[r²SCAN] ScMgNi2 in P4/mmm: formation energy = -0.29 eV per atom
[r²SCAN] TbCu2In in Fm-3m: formation energy = -0.38 eV per atom
[r2SCAN+rVV10] SnTe2 in P21/m: formation energy = -0.15 eV per atom
[r²SCAN] Cr5CsSe8 in C2/m, #12: formation energy = -0.97 eV per atom
[r²SCAN] Sn7Co2Sc3 in Cmmm, #65: formation energy = -0.20 eV per atom
[r2SCAN+U] Ce3LaO4 in Pm-3m, #221: formation energy = -3.16 eV per atom
[r²SCAN] MgScCrS4 in Imma: formation energy = -1.63 eV per atom
[r²SCAN] In8FeLa2 in P4/mmm, #123: formation energy = -0.41 eV per atom
[r²SCAN] ZrLa6O12 in R-3, #148: formation energy = -3.45 eV per atom
[r²SCAN] Zr7MgH16 in Fm-3m, #225: formation energy = -0.58 eV per atom
[r²SCAN] Ca3Ni7Sn2 in R-3m: formation energy = -0.16 eV per atom
[r²SCAN] NdTaO4 in P21/c: formation energy = -3.48 eV per atom
[r²SCAN] Lu2EuF8 in C2/m, #12: formation energy = -4.32 eV per atom
[r²SCAN] InLiK2F6 in Fm-3m, #225: formation energy = -3.03 eV per atom
[r²SCAN] UCu2Na2S4 in C2/m, #12: formation energy = -1.22 eV per atom
[r²SCAN] Pt3AuZn6 in P21/m: formation energy = -0.44 eV per atom
[r²SCAN] Mg3Pd4Ga2 in P-3m1: formation energy = -0.64 eV per atom
[r2SCAN+U+rVV10] β-CrTl4I6: formation energy = -0.69 eV per atom
[r²SCAN] Ir2RuFe in P4/mmm, #123: formation energy = -0.08 eV per atom
[r²SCAN] Cu5Pd4Ti in P-1, #2: formation energy = -0.25 eV per atom
[r2SCAN+rVV10] IrTl2Cs2O4 in C2/m, #12: formation energy = -1.07 eV per atom
[r²SCAN] Mo2AlAgO8 in C2/c, #15: formation energy = -2.13 eV per atom
[r2SCAN+rVV10] Fr6IBr5 in C2/m, #12: formation energy = -1.89 eV per atom
[r²SCAN] Be2SrSi2O7 in Pmn21, #31: formation energy = -3.13 eV per atom
[r²SCAN] Pb2InPt2RhCe3 in Amm2, #38: formation energy = -0.94 eV per atom
[r²SCAN] Pd6Sn2Se in P-62m: formation energy = -0.41 eV per atom
[r²SCAN] Fr3(NH3)4F3 in I-43d: formation energy = -1.02 eV per atom
[r2SCAN+rVV10] U3Pb2S8 in C2/m, #12: formation energy = -1.36 eV per atom
[r²SCAN] Al2Au2Sr in I4/mmm, #139: formation energy = -0.61 eV per atom
[r²SCAN] Fe2Ta in Fd-3m, #227: formation energy = -0.08 eV per atom; vs observed: Fe2Ta (P63/mmc): formation enthalpy -57.8 kJ/mol
[r2SCAN+rVV10] EuSHBr in P63mc, #186: formation energy = -1.50 eV per atom
[r2SCAN+rVV10] HfGa2F6 in P-3m1, #164: formation energy = -2.98 eV per atom